orthorhombic ordered MoS0.5Se1.5 (space group Pmn21, orthorhombic) was studied in r2SCAN+D3(BJ), where its calculated band gap Eg equals 0.9 eV.